{"compound": "amorphous Ga-Zn oxide (Ga:Zn = 2:1)", "system": "Ga atom (neighbours O at 1.78, 1.82, 1.89 and 2.00 Å; nearest metal Ga at 2.75 Å; 2.42 Å from the defect) at an O vacancy (charge +1; the missing O was bonded to 2 Ga and 1 Zn; nearest metals Ga at 1.5 Å, Zn at 2.3 Å, Ga at 2.4 Å, Ga at 3.0 Å and Ga at 3.1 Å)", "method": "r2SCAN", "remark": "a learned potential made the glass; this form is never the stable one in HSE06", "integrated s spin density within the atom's PAW sphere [electrons]": 0.002, "p-projected spin density integrated over the atomic PAW sphere [electrons]": 0.010, "d-orbital spin population in the atom's PAW sphere [electrons]": 0.008}
{"compound": "amorphous SiO2 surface with an OH density of 4.1 nm⁻²", "system": "reaction [C4H7O2]* + HfCl4 → Cl* + [C4H7O2]HfCl3 at a full inhibitor layer of butanoic acid (bound by nPrCOOH + OH* → C4H7O2* + H2O; 3.4 per nm²), 1.45 nm² cell", "method": "optB88-vdW//r2SCAN+rVV10", "remark": "not checked against measurements; an unconfirmed saddle; one patch of a glass that a learned potential made; the slab has a lower form", "transition-state energy relative to the separated reactants [eV]": -0.17, "activation barrier from the adsorbed state [eV]": 1.50}
{"compound": "amorphous 2:1:1 indium-gallium-zinc oxide", "system": "O atom (bonded to 1 In and 3 Zn; 3.90 Å from the defect) at interstitial H (charge -1; as a hydroxyl; nearest metals Ga at 2.3 Å, Ga at 2.4 Å, Zn at 2.6 Å, Zn at 2.6 Å and Zn at 2.6 Å)", "method": "r2SCAN", "remark": "such values missed their lab check; a learned potential made the glass; it may ionize in a larger cell; metals trap two of the electrons, and in HSE06 such forms are almost never as stable as charge +1", "C_Q (e²qQ/h) of ¹⁷O [MHz]": -2.39, "quadrupole asymmetry parameter η": 0.71}
{"compound": "β-Si3N4", "system": "Au_{i} defect, net spin 0 μB at charge +1 and 1 μB at charge 0", "method": "HISS", "remark": "such barriers missed their lab check, and real ones can be far lower", "height of the crossing point above the initial-state minimum in the configuration coordinate diagram, electron capture at q = +1 [eV]": 0.67, "Marcus barrier height for electron trapping at the defect with charge +1 [eV]": 0.69, "Marcus activation energy for hole capture by the defect in charge state 0 [eV]": 2.14}
{"compound": "m-ZrO2", "system": "B_{O} defect, on the 4e site with 3 Zr + 1 O neighbours at a mean 2.21 Å", "method": "DD-RSH-CAM", "transition level ε(3+/+) measured from the VBM [eV]": 4.36, "transition level ε(3+/+) measured down from the CBM [eV]": 1.93, "transition level ε(+/-) measured from the VBM [eV]": 5.23, "transition level ε(+/-) measured down from the CBM [eV]": 1.06, "transition level ε(-/3-) measured from the VBM [eV]": 5.41, "transition level ε(-/3-) measured down from the CBM [eV]": 0.88}
{"compound": "In2O3 in the amorphous phase", "system": "In atom (neighbours O at 2.12, 2.15, 2.30, 2.33, 2.39 and 2.54 Å; H at 1.84 Å; nearest metal In at 3.14 Å; 1.84 Å from the defect) at an O vacancy holding two H (charge 0; as two H on metals; the missing O was bonded to 4 In; nearest metals In at 2.0 Å, In at 2.2 Å, In at 2.3 Å, In at 2.6 Å and In at 3.7 Å)", "method": "r2SCAN ΔSCF", "remark": "not checked against measurements; a learned potential made the glass", "In 3d BE shift vs. mean In BE of the defect-free film [eV]": 0.26}
{"compound": "amorphous 3:1:2 indium-gallium-zinc oxide", "system": "O atom (bonded to 2 In and 1 Zn; 2.10 Å from the defect) at interstitial H (charge +1; as a hydroxyl; nearest metals Zn at 2.2 Å, Ga at 2.5 Å, In at 2.6 Å, In at 2.9 Å and In at 2.9 Å)", "method": "r2SCAN", "remark": "such values missed their lab check; a learned potential made the glass", "C_Q (e²qQ/h) of ¹⁷O [MHz]": 3.92, "quadrupole asymmetry parameter η": 0.71}
{"compound": "SiN_ads → N_ads + Si_ads on tetragonal-phase WSi2(112), Si-terminated", "method": "r2SCAN+rVV10//rev-vdW-DF2", "remark": "not checked against measurements; the surface itself rearranges", "ΔE_rxn (species adsorbed separately) [eV]": 0.00}
{"compound": "dissociative electron capture by Rh(NO) to form Rh + NO⁻ in the gas phase", "method": "PBE0-D3(BJ)//ωB97X-D3(BJ)", "remark": "not checked against measurements; a ground state's spin is unsure; an atom's spin-orbit lowering may be too small", "thermodynamic energy threshold E_thr at 0 K [eV]": 2.23}
{"compound": "low-density a-InGaZnO4 model with ρ = 4.75 g·cm⁻³", "system": "O atom (neighbours Ga at 1.82 Å (which has 4 O), Zn at 1.92 Å (4 O), In at 2.05 Å (5 O)), defect-free, quenched sample 3, 1 eV broadening, energy scale calibrated to ZnO's measured peak", "method": "LAK with a full core hole on r2SCAN geometries", "remark": "such values missed their lab check; a learned potential made the glass", "photon energy at which the O K-edge absorption cross section first reaches 0.25 Mb [eV]": 531.90, "O K-edge absorption centroid position in the 528–548 eV window [eV]": 538.79, "energy of the 1st of 2 peaks in the oxygen K-edge X-ray absorption spectrum [eV]": 534.8, "energy of the 2nd of 2 peaks in the O K-edge XANES [eV]": 545.3}
{"compound": "N2H4 adsorbed on Si0.5Ge0.5(100)-(2×1), with one H on each dimer atom", "system": "coverage 0.82 per nm², intact", "method": "r2SCAN+rVV10", "remark": "one random arrangement of the alloy", "deformation energy of the substrate [eV]": 0.01, "adsorbate contribution to the deformation energy [eV]": 0.00, "interaction energy of adsorbate and substrate frozen in their adsorbed geometries [eV]": -0.35, "ΔE_c,nl on adsorption (nonlocal dispersion term) [eV]": -0.17, "ΔZPE of adsorption [eV]": 0.03, "highest normal-mode wavenumber of the adsorbate in the harmonic approximation [1/cm]": 3529}
{"compound": "zinc-blende BP", "space_group": "F-43m", "system": "Ti_{B} defect, charge +1, Ti relaxed off the site, no free-carrier scattering, 1e20 defects/cm³", "method": "PBEsol (partly with r2SCAN force constants) + T-matrix and Boltzmann transport", "remark": "the same calculation in r2SCAN missed its lab check on dopants that give free carriers; from a small supercell, whose images affect the defect strongly", "average defect scattering rate of 1.5 THz phonons from mass contrast alone [ns⁻¹]": 0.058, "average defect scattering rate of 2 THz phonons from mass contrast alone [ns⁻¹]": 0.20, "average defect scattering rate of 3 THz phonons from mass contrast alone [ns⁻¹]": 1.3, "average defect scattering rate of 4 THz phonons from mass contrast alone [ns⁻¹]": 6.2, "average defect scattering rate of 6 THz phonons from mass contrast alone [ns⁻¹]": 110, "average defect scattering rate of 8 THz phonons from mass contrast alone [ns⁻¹]": 66}